DFT results

[r2SCAN] YNi5P3 (Cmcm): mean atoms-in-molecules (AIM) basin volume for Y = 15.0 Å³, mean atoms-in-molecules (AIM) basin volume for Ni = 11.0 Å³, mean atoms-in-molecules (AIM) basin volume for P = 15.3 Å³